Compound, Symmetry, Case, Method, Remark, Result
N2OSi2, -, "Si PKA, sinoite structure, axes c < b < a, bonded to 3 N and 1 O, 200-atom cell at 0 K, kicked about 3° off [100], 59° from pointing at a bonded neighbour, on a line that passes 1.5 Å from the N atom 0.9 Å ahead", r²SCAN molecular dynamics, -, max. KE of any other atom (E_PKA = 35.7 eV) 3.0 eV; max. KE of any other atom (E_PKA = 42.8 eV) 5.0 eV; max. KE of any other atom (E_PKA = 46.9 eV) 6.4 eV; max. KE of any other atom (E_PKA = 51.4 eV) 8.2 eV
tetragonal O3SrTi, -, "substitutional Rh on the Ti site (Rh_Ti), net spin 3 μB at charge +2 and 2 μB at charge +1", HISS + one-dimensional multiphonon theory with HSE06 coupling, "depends on the cell's size; may include a distortion of the host itself; such values missed their lab check badly, and real capture can be far faster", hole capture cross section by direct multiphonon emission at 300 K for the defect in charge state +1 8.9e-16 cm²
entrance-channel complex of the gas-phase Al(C2H5)3 + PH3 → Al(C2H5)2(PH2) + C2H6 protolysis, -, singlet, ωB97M-V//ωB97X-D3(BJ), not checked against measurements, relative enthalpy at 298 K (vs. separated reactants) -43.0 kJ mol⁻¹
Pt2Si, I4/mmm, "free-standing 1.65 nm thick (101) film, 15 atomic layers, both faces Pt-terminated and cut 0.82 Å above the next Si layer, 300 K, current along [010]", PBEsol on rescaled r²SCAN geometries, not checked against measurements, ballistic conductance normalised to width 9.86 G₀/nm; ballistic conductance per unit area 0.466 ×10¹⁵ S/m²; ballistic G/A as a fraction of the bulk value 0.933; conductivity normalised by its bulk value at the same constant τ 0.719